First-principles data

r²SCAN run on VNbTaN₃ (P3) finished: formation energy = -1.24 eV per atom
r²SCAN run on TlCdInCl6 (P312) finished: formation energy = -1.36 eV per atom